Simulation summary

Mn substituting for Si at the coincidence interface of Si-terminated NiSi2(111) with Ti-terminated TiN(111), one solute atom per 0.88 nm², matched at 7:12 surface cells, rotated by 10.9°, TiN strained by -2.8% and -2.8%; PBEsol (remark: not checked against measurements; an idealized interface, with no sites tried inside the TiN; the solute relaxes over 1 Å off that site); segregation energy at the most stable site, relative to a substitutional site in bulk NiSi2 (negative = favorable segregation): -0.11 eV